First-principles data

crystal  space group  system  theory  remark  O–In separation averaged over 3 neighbours of the defect's other oxygen atom (64-site supercell, single-k-point sampling) [angstrom]  ⟨d(O–In)⟩ over 3 In neighbors of one of the two O in the defect (64-site cell, single k-point) [angstrom]  net μ_spin [μ_B]
zinc-blende InP  F-43m  O on P's site next to O on P's site, charge +2, C2v symmetry  r2SCAN meta-GGA  the structure may be metastable in r2SCAN  2.219  2.204  0